According to r²SCAN, CaBaGe₄O₁₀ (P1) (remark: doubtful) has a mh* (harmonic average over directions) of 3.237 m₀.

At the BLYP+D3(BJ) level, Cs2MgI2Cl2 (I4/mmm) (remark: doubtful) shows a mh* (harmonic average over directions) of 1.055 m₀.

According to LMBJ, InKS₂ (I4̄m2) has a mh* (harmonic average over directions) of 1.545 m₀.

According to PBEsol+D3(BJ), Al₂Cd₂Se₅ (P3̄m1) has a mh* (harmonic average over directions) of 0.625 m₀, a Hill-averaged shear modulus GH of 19.70 GPa, a Hill Young's modulus EH of 52.22 GPa, a second-order elastic constant C11 of 88.73 GPa and a second-order elastic constant C12 of 44.49 GPa.